Computed values

| formula | symmetry | functional | result |
|---|---|---|---|
| Al<sub>3</sub>B<sub>8</sub> | Fmmm | DFT-PBEsol | total magnetic moment per atom 0.0 Bohr magnetons per atom |
| SnGaZnAs<sub>3</sub> | C222<sub>1</sub> | r2SCAN+rVV10 | Debye sound velocity 2.94 km s⁻¹; maximum speed of sound in any direction 4.97 km s⁻¹; minimum acoustic velocity v<sub>min</sub> over all propagation directions 2.18 km s⁻¹; polycrystalline acoustic impedance 25.6 MRayl; Cahill–Watson–Pohl κ<sub>L</sub>,min at T = 300 K 0.62 W/(m K) |